1. amorphous InGaZnO4 of low density (4.75 g/cm³), O atom (bonded to 3 In; 3.14 Å from the defect) at an O vacancy (charge +2; the missing O was bonded to 2 In, 1 Ga and 1 Zn; nearest metals Ga at 2.1 Å, In at 2.2 Å, In at 2.7 Å, Zn at 2.9 Å and Ga at 3.1 Å): LAK on r2SCAN geometries (remark: such values missed their lab check; a learned potential made the glass; includes a lasting rearrangement of the glass) ¹⁷O quadrupole coupling C_Q (eQV_zz/h) 5.11 MHz